DFT results

Measurements on GaAs0.75Sb0.25 (alloy, F-43m) find a band gap of 1.08 eV (film, 300 K, photoemission). When Ga$_4$SbAs$_3$ (P3m1, #156) is calculated with PW91, the theoretical band gap is 0.0 eV.
When NbTaS$_2$Te$_2$ (P3m1, #156) is calculated with rSCAN (remark: doubtful: the average over energy may be far from the value at the Fermi level itself, and can even change the other way), the density of states within about 0.4 eV of the Fermi level is 0.706 states/eV per atom.